{"compound": "ScFeCo2C", "space_group": "P4/mmm", "system": "neutral Co vacancy, 30-atom cell, from the pure elements", "method": "PET-OMat-S (machine-learned potential)", "defect formation energy [eV]": 0.99}
{"compound": "Cl6MgMn2", "space_group": "C2/m", "system": "neutral manganese vacancy (V_{Mn}), 36-atom cell, from the pure elements", "method": "LDA", "remark": "not the ground state; doubtful: it includes the strain energy of another functional's geometry", "defect formation energy [eV]": 2.38}
{"compound": "CrIr2Zn", "space_group": "P4/mmm", "system": "neutral hydrogen interstitial (H_{i}), 32-atom cell, from the pure elements", "method": "MACE-MPA-0 (machine-learned potential)", "defect formation energy [eV]": 0.21}
{"compound": "GeSi4Sn3", "space_group": "P3m1", "system": "neutral germanium-on-silicon antisite defect (Ge_{Si}) (site 3 of 4), 32-atom cell, from the pure elements", "method": "PBEsol", "defect formation energy [eV]": -0.11}
{"compound": "N6Ti4VZr", "space_group": "P1", "system": "neutral titanium vacancy (Vac_{Ti}) (site 4 of 4), 36-atom cell, from the pure elements", "method": "HSE06", "remark": "doubtful: it includes the strain energy of another functional's geometry", "defect formation energy [eV]": 2.26}
{"compound": "As4Cu2Fe2Sr3", "space_group": "P-3m1", "system": "neutral strontium vacancy (V_{Sr}) (next to 6 As, 3 Cu and 3 Fe), 33-atom cell, from the pure elements", "method": "PET-OMat-S (machine-learned potential)", "defect formation energy [eV]": 2.89}
{"compound": "AlMgY2", "space_group": "P4/mmm", "system": "neutral aluminum vacancy (V_{Al}), 32-atom cell, from the pure elements", "method": "HSE06", "remark": "doubtful: it includes the strain energy of another functional's geometry", "defect formation energy [eV]": 2.49}
{"compound": "Rh4ZnGe2", "space_group": "P4/mmm", "system": "neutral N interstitial, 28-atom cell, from the pure elements", "method": "r²SCAN", "remark": "doubtful", "defect formation energy [eV]": 2.49}